bare monoclinic ZrO2(-111), surface O atom (bonded to 3 Zr, and to O of the adsorbate; 0.6 Å below the adsorbate-free surface's top heavy atom) beside adsorbed atomic O, coverage 0.75 per nm² by r2SCAN ΔSCF on r2SCAN+rVV10 geometries (remark: its lab check passed, but had no case like this; less sure, as electrons probably drifted into a level that the hole pulls down) => O 1s core-level binding energy (CLBE, from the surface's pre-adsorption vacuum level, aligned to one measured peak) 537.63 eV, XPS chemical shift of O 1s from the substrate component 2.48 eV, relaxation contribution to the O 1s chemical shift with respect to the substrate peak 0.47 eV
a-SiO2 with 4.1 surface OH sites per nm², band of the O-H stretch of hydrogen-bonded OH bonded to Si (the highest in wavenumber of 3 such; one mode per cell) at the reacting site after the step O-H* + SiMe3(OEt) → O-SiMe2(OEt)* + CH4, cell area 1.5 nm² by r2SCAN+rVV10 (remark: not checked against measurements; one small patch, and a learned potential made the glass; the product may have lower forms) => IR intensity per cell with the field normal to the surface 12 km/mol
α-alumina (#167), vacancy–magnesium defect pair (V_O–Mg_Al), M_tot = 1 μ_B at q = 0, M_tot = 0 μ_B at q = -1 by HISS (remark: such values missed their lab check) => ΔE_rel at q = 0, initial geometry q = -1 1.73 eV, SHR in charge state 0, from the geometry of charge state -1 26, effective vibrational energy ħΩ of the charge 0 state along the 0/-1 configuration coordinate 60 meV, ΔE_rel at q = -1, initial geometry q = 0 1.67 eV, SHR in charge state -1, from the geometry of charge state 0 25, effective vibrational energy ħΩ of the charge -1 state along the 0/-1 configuration coordinate 59 meV
ZnS (F-43m), in tension along [100], other stresses relaxed by DFT (r2SCAN) => stiffness of the softest long-wavelength acoustic mode at a tensile strain of 30% 1.2 GPa
amorphous phase of GeSe2, reaction Ge-Se + HF → Ge-F + H-Se of one molecule with one Ge-Se bond, one typical bond, r = 2.37 Å, θ(Ge–Se–Ge) = 98°, nearest neighbors of attacked Ge: 4 Se, of leaving Se: 2 Ge by PBE0-D3(BJ) on r2SCAN+rVV10 geometries (remark: barely checked against measurements; a learned potential made the glass; probably about 0.2 eV too low, to judge by coupled cluster on molecules; the highest of 2 saddles) => ETS (vs. free gas + empty glass) 1.19 eV, energy barrier relative to the most stable pre-reaction complex at the bond 1.53 eV
[Te(C2HO4)(OH)3] in water, seesaw, singlet, ligand bound by 1 carboxyl O, protonated at carboxyl O; ligand, in any protonation state: oxalate by ωB97M-V/SMD//B3LYP-D4 with no outer waters => orbital energy of the HOMO -10.423 eV, LUMO level (possibly a diffuse orbital) 0.220 eV, solvation energy ΔE_solv in implicit solvent -121.5 kJ mol⁻¹, dipole moment 8.64 D
ZrN (zirconium nitride) (#225), shear plane (110), shear direction [001], remaining stresses zero by RPBE (remark: past the first instability in r2SCAN) => true (Cauchy) shear stress when sheared by 35% 44.4 GPa, true (Cauchy) shear stress when sheared by 38.5% 46.7 GPa, true (Cauchy) shear stress when sheared by 40.2% 47.4 GPa, true (Cauchy) shear stress when sheared by 42% 47.1 GPa, true (Cauchy) shear stress when sheared by 45.5% 44.9 GPa
the aqueous cleavage of the Si-Si bond of SiH2(OH)-SiH3 (a cluster model of silicon) by OH⁻ with N(CH3)4⁺, 3 further explicit waters, etchant at 1 mol/L, its parts already together, associative path by ωB97M-V/SMD//B3LYP-D4 (remark: this method missed its lab check) => Gibbs energy of activation at 25 °C taken as the largest increase from the reactants or any preceding minimum 53.2 kJ mol⁻¹, log10 k (Eyring, per bond, k in s⁻¹, 25 °C, 1 M preassociated etchant) 3.5
AlI3 on Al/Ir-terminated IrAl(110) in the presence of preadsorbed iodine (4.9 × 10¹⁴ atoms/cm²), surface cell area 1.02 nm² by optB88-vdW//rev-vdW-DF2 (remark: the same calculation in rev-vdW-DF2 missed its lab check on clean surfaces) => adsorption energy E_ads (negative = bound) -1.00 eV
reactant complex (RC) for the ligand-exchange reaction Ti(CH3)Cl3 + AlH(CH3)2 → TiH(CH3)Cl2 + Al(CH3)2Cl in the gas phase, 2S+1 = 1 by ωB97X-D3(BJ) => distance between the Al and Cl atoms that become bonded in the reaction 3.83 angstrom, MBO of the Al–Cl bond that forms in the reaction 0.00
otherwise H-terminated Si(110), gain peak (mostly the antisymmetric B-H stretch of BH2 bonded to Ge) in the infrared difference spectrum (after less before, reacting groups only, field normal to the surface, 20 cm-1 line width) of the step BH3(g) → BH2* + H* (at two bonded surface atoms (bare Ge and bare Ge)), cell area 1.3 nm² by r2SCAN+rVV10 (remark: not checked against measurements; the product may have lower forms) => IR intensity gain per cell, expressed as a single line of equal peak height 1.9 km/mol
reaction Al(C2H5)(Cp)* → Al(C2H5)* + (Cp)* on Al/Cu-terminated η2-CuAl(001) (axes b < c < a) by optB88-vdW//rev-vdW-DF2 (remark: this method puts whole depositions too far uphill) => reaction energy with each species adsorbed separately -0.38 eV
Ti-for-Al substitution at the Σ7 [-111] (321) symmetrical tilt GB of RuAl (CsCl prototype), 3.0 solutes per nm² of boundary by LAK + Landauer transport (remark: the same calculation in r2SCAN missed its lab check on pure metals' clean boundaries; the solute hardly binds there; the solute's site lies off the boundary plane; may not be converged) => additional specific resistance due to the solute 0.42 fΩ m², areal resistance 1.60 fΩ m², mean electron reflectance 68.5 %, ballistic Landauer conductance per unit area 0.4290 ×10¹⁵ S/m²
V_O–N pair near the amorphous HfO2/1L WS2 heterointerface, depth in a-HfO2 = 1.1 Å, relative to interface 1 by HISS (remark: one site in one model; the defect moves or rebonds away from this site; a lower structure may be missing; not checked against measurements) => ΔE_pass vs. N2 molecules, Fermi level at the monolayer WS2 midgap (exothermic < 0) 2.79 eV, passivation reaction energy (negative if exothermic) from NH3, releasing 3/2 H2 (Fermi level at mid-gap of monolayer WS2) 4.01 eV
AlH(EtCp) adsorbed on Al-terminated Ni2Al3(10-11) by RPBE//rev-vdW-DF2 (remark: the same calculation in rev-vdW-DF2 missed its lab check) => E_f [reference phases: Al(s), CH4(g), H2(g)] 7.41 eV
Si2N2O (disilicon dinitride oxide) (#36), vacancy–carbon defect pair (V_N–C_N), lowest-energy structure taken separately for each charge by DD-r2SCAN (remark: not checked against measurements) => ΔV_rel (q = -1, EF = EV) 3.1 Å^3, charge-state -1 relaxation volume, Fermi level pinned to the conduction band edge -7.0 Å^3
amorphous gallium-zinc oxide (5:1 Ga:Zn), O atom (bonded to 2 Ga and 2 Zn; 3.68 Å from the defect) at interstitial H (charge -1; as a hydroxyl; nearest metals Ga at 2.3 Å, Ga at 2.6 Å, Ga at 2.7 Å, Zn at 3.0 Å and Ga at 3.2 Å) by DFT (r2SCAN) (remark: such values missed their lab check; a learned potential made the glass; metals trap two of the electrons; includes a lasting rearrangement of the glass) => ¹⁷O quadrupolar coupling constant C_Q -3.14 MHz, electric field gradient asymmetry parameter 0.60
Mo3Si (trimolybdenum silicide) (#223), vacancy-mediated migration of iridium, Mo-site substitutional–vacancy pair, vacancy also on the Mo site by RPBE on r2SCAN geometries (remark: not checked against measurements; an upper bound; activation energies built on it missed their lab check) => activation energy for migration in the [010] direction 2.74 eV, upper bound on the migration barrier for three-dimensional diffusion 2.81 eV, E_saddle,max (solute hops) − E_min (solute–vacancy pair) 1.90 eV
Si-O bond-breaking step in wet etching of Ga silicate by aqueous HF plus H3O⁺ (cluster model Si(OH)3-OGa(OH)2(H2O)), 3 additional explicit water molecules, 1 M preassociated etchant, associative pathway by ωB97M-V/SMD//B3LYP-D4 (remark: this method missed its lab check; includes the metal's uptake of water; the metal may hold too few waters; forms with a further bridge, which can be much lower, were left out) => G(INT3, adduct) − G(separated reactants) at 25 °C -22.5 kJ mol⁻¹, free energy of the H-transfer transition state TS4 relative to the isolated reactants at 25 °C -12.3 kJ mol⁻¹, free energy of the adduct INT4 relative to the isolated reactants at 25 °C -47.6 kJ mol⁻¹, relative Gibbs energy of transition state 5 (Si–O scission, 25 °C, separated reactants = 0) -19.0 kJ mol⁻¹, G_rel of the product complex (25 °C, reference: infinitely separated reactants) -42.7 kJ mol⁻¹
tetragonal (P42/nmc) HfO2 with La on 3.12% of the cation sites and V on 3.12% of the cation sites, stress-free, one quasi-random Hf30LaVO64 cell by HSE06 on r2SCAN+rVV10 geometries (remark: not checked against measurements; the tetragonal cell is distorted, and is tetragonal only on average) => offset of the highest occupied level from that of the polar Pca2_1 phase, aligned at the anions -0.10 eV, conduction band edge relative to that of the polar Pca21 phase, with levels aligned at the anions 0.74 eV
TaN (Fm-3m), free-standing 0.99 nm diameter [100] nanowire, 32 atoms per repeat, as Ta16N16 by PBEsol on rescaled r2SCAN geometries (remark: functionals differ widely on its moments) => largest atomic moment, m_max 0.00 Bohr magnetons
W(s) formation from WF6(g) and 3 CH3CH2OH(g) with 3 CH3CHO(g) and 6 HF(g) as by-products by RPBE//rev-vdW-DF2 (remark: this method missed its lab check, putting depositions too far uphill) => electronic energy of reaction 4.80 eV, Gibbs free energy change at 200 °C for gaseous reactants and products each at 1 bar 0.87 eV, Gibbs free energy change at 300 °C for gaseous reactants and products each at 1 bar 0.14 eV, Gibbs free energy change at 400 °C for gaseous reactants and products each at 1 bar -0.59 eV
C dangling bond with three Si neighbors and an added S atom near the polar 4H-SiC/SiO2 interface, 4H-SiC(000-1) C-face/SiO2, interface no. 2, 0.9 Å on the semiconductor side by hybrid DFT (HSE06) (remark: one site in one model) => net spin moment, q = -1 0.00 Bohr magnetons, nearest-neighbor distance of the S atom, to C, charge state -1 1.792 angstrom, partial charge of the sulfur atom from intrinsic atomic orbitals, charge state -1 -0.33 e
CdMg3Te4 (#215), platinum incorporated on the cadmium sublattice, ordered alloy by DD-RSH-CAM => distance between Pt and its nearest neighbor Te in the 0 charge state 2.67 angstrom, Pt off-site displacement, q = 0 0.26 angstrom, distance between Pt and its nearest neighbor Te in the -1 charge state 2.70 angstrom, Pt off-site displacement, q = -1 0.03 angstrom, distance between Pt and its nearest neighbor Te in the -2 charge state 2.64 angstrom, Pt off-site displacement, q = -2 1.41 angstrom
amorphous indium-gallium oxide (1:5 In:Ga), In atom (bonded to 6 O; to 5 O without the defect; 3.61 Å from the defect) at an O vacancy holding one H (charge -1; as H on metal; the missing O was bonded to 3 Ga; nearest metals Ga at 1.6 Å, Ga at 1.8 Å, Ga at 2.5 Å, Ga at 3.4 Å and Ga at 3.6 Å) by LAK on r2SCAN geometries (remark: such values missed their lab check, which had only other elements; a learned potential made the glass; metals trap two of the electrons, and in HSE06 such forms are almost never as stable as charge +1) => ¹¹⁵In NMR quadrupolar coupling parameter C_Q 190 MHz
rs-MgO (16-f.u. supercell, 4 Mg replaced with Zn), one quasi-random cell, stress-free, space group Fmm2, pseudocubic axes a ≤ b ≤ c by r2SCAN+rVV10 (remark: not checked against measurements) => a-axis length 4.205 angstrom, b-axis lattice constant 4.206 angstrom, c lattice parameter 4.206 angstrom, V/f.u. 18.60 Å^3
N grain-boundary diffusion in the (10-13)[1-210] symmetric tilt GB of HCP Ru by DFT-PBEsol (remark: the same calculation in r2SCAN missed its lab check) => energy of substitutional N relative to the lowest-energy N configuration there 1.55 eV, relative stability of the N interstitial (energy above the lowest-energy N state there) 0.00 eV
fluorinated rutile SnO2(110), with 9.3 F per nm², reaction Sn(Me2amd)3* + F* → Sn vacancy + SnF(Me2amd)3(g) (Me2amd = N,N'-dimethylacetamidinate) at a top Sn atom (originally bonded to 5 O and 1 F), 1.29 nm² cell by r2SCAN+rVV10 (remark: not checked against measurements; a state may be metastable; crowded by its periodic images; sensitive to the slab's thickness) => etch product desorption energy 3.58 eV
W2C (ditungsten carbide) (#162), vacancy-mediated migration of potassium, W-site substitutional–vacancy pair, vacancy also on the W site by RPBE on r2SCAN geometries (remark: the same calculation in r2SCAN missed its lab check) => activation energy for diffusion with a frozen-in vacancy concentration 2.65 eV
HfZrO4 (HZO) (#7), nitrogen–lanthanum defect pair (N_O–La_Hf), polar orthorhombic phase, Hf and Zr in alternate (001) planes, charge +2, at a 4-fold site of O, C1 symmetry, atom: the defect's N, with 2 O, 1 Hf, 1 Zr and 1 La as neighbours by DFT (r2SCAN) => highest local vibrational mode (LVM) frequency with only this atom allowed to move 786 cm^-1, middle principal Einstein frequency of the atom with the rest of the lattice held fixed 682 cm^-1, lowest vibrational wavenumber from the single-atom partial Hessian (all other atoms frozen) 539 cm^-1
clean RuO2(110), ordered monolayer of the amine C8H19N (R-NH2 → RNH2*, R = octyl), molecular coverage 2.55 nm⁻², 1 per periodic cell by rev-vdW-DF2 (remark: this kind of calculation missed its lab check; r2SCAN+rVV10's magnetism here may be an artefact; such tilts were far too large; without spin, though the layer may be magnetic) => chain tilt with respect to the substrate normal 64 degrees
HfO2:(Al,P) in the polar Pca2₁ phase, on 3.12% and 3.12% of cation sites respectively, stress-free, one Hf30AlPO64 SQS, monodomain, 1 = long axis, 3 = polarization direction with fluorite as the nonpolar reference by r2SCAN+rVV10 (remark: not checked against measurements; a more distorted form of the stress-free polar phase is lower) => e33 -1.44 C/m², e31 -2.15 C/m², e32 -1.66 C/m², e15 -0.30 C/m², e24 0.73 C/m²